| formula | space group | system | theory | remark | surface energy [J m-2] |
|---|---|---|---|---|---|
| Mn2FeAl3 | P4/mmm, no. 123 | (101)-oriented surface, 5.4 Å film | DFT (PBEsol) | - | 2.33 |
| V4InGaC2 | P-6m2, no. 187 | (11-20)-oriented surface, 5.9 Å film | PET-OMat-S (machine-learned potential) | - | 2.36 |
| MgIn6Sn2 | P-3m1, no. 164 | (10-11)-oriented surface, 8.2 Å film | DFT (r2SCAN) | doubtful: it includes the strain energy of another functional's geometry | 0.28 |
| LuNiAl2 | Cmcm, no. 63 | (110)-oriented surface, 11.1 Å film | DFT (LDA) | doubtful: it includes the strain energy of another functional's geometry | 2.00 |
| Nb5Te4 | I4/m, no. 87 | (101)-oriented surface, 13.7 Å film | DFT (LDA) | doubtful: it includes the strain energy of another functional's geometry | 1.31 |
| Ta3WC3 | R3m | (11-20) surface, 4.6 Å film | DFT (r2SCAN) | - | 3.28 |
| KRhSe2 | P-3m1, no. 164 | (10-10)-oriented surface, 16.5 Å film | LAK | doubtful: it includes the strain energy of another functional's geometry | 0.45 |
| TaW3 | Immm, no. 71 | (010)-oriented surface, 9.0 Å film | DFT (PBEsol) | - | 3.40 |
| RhCoZnAl | F-43m, no. 216 | (110)-oriented surface, 10.3 Å film | DFT (PBEsol) | - | 2.24 |
| Ni2GaGe2 | Pmmn, no. 59 | (100)-oriented surface, 8.0 Å film | r2SCAN+rVV10 | - | 1.12 |
| Cs2MoOCl5 | I4mm, no. 107 | (100)-oriented surface, 10.7 Å film | MACE-MPA-0 (machine-learned potential) | - | 0.07 |
| La6AlTe2 | P-62m, no. 189 | (10-10)-oriented surface, 14.9 Å film | hybrid DFT (HSE06) | doubtful: it includes the strain energy of another functional's geometry | 0.58 |
| Ni2CuIn2 | P3m1, no. 156 | (11-20)-oriented surface, 4.2 Å film | DFT (r2SCAN) | - | 1.09 |
| CoPd2 | Immm, no. 71 | (001)-oriented surface, 8.1 Å film | DFT (PBEsol) | - | 2.08 |
| NbNi3 | R-3m | (0001) surface, 12.8 Å film | DFT (PBEsol) | - | 2.37 |
| Ti5Se4 | I4/m, no. 87 | (110)-oriented surface, 13.6 Å film | PET-OMAD-S (machine-learned potential) | - | 0.65 |
| SrCa2Ir | Cmcm, no. 63 | (001)-oriented surface, 13.8 Å film | r2SCAN+SOC | doubtful: it includes the strain energy of another functional's geometry | 0.49 |
| Fe3Ge | Pm-3m, no. 221 | (311)-oriented surface, 6.5 Å film | DFT (PBEsol) | - | 2.31 |
| K2Se5 | C2/m, no. 12 | (110)-oriented surface, 12.3 Å film | LAK | doubtful: it includes the strain energy of another functional's geometry | 0.17 |
| Ba2MnO4 | I4/mmm, no. 139 | (100)-oriented surface, 9.8 Å film | HSE03 | not the ground state; doubtful: it includes the strain energy of another functional's geometry | 0.97 |
| Ca2PtP | Amm2 | (010) surface, 8.6 Å film | DFT (PBEsol) | - | 0.87 |
| CuMoO4-III | P-1 | (100) surface, 13.9 Å film | DFT (PBEsol) | not the ground state; doubtful | 2.33 |
| CoCu7 | P21/m, no. 11 | (010)-oriented surface, 6.2 Å film | HSEsol | doubtful: it includes the strain energy of another functional's geometry | 1.77 |
| Ir2RhCo3 | P3m1, no. 156 | (11-20)-oriented surface, 3.9 Å film | MACE-MPA-0 (machine-learned potential) | - | 2.46 |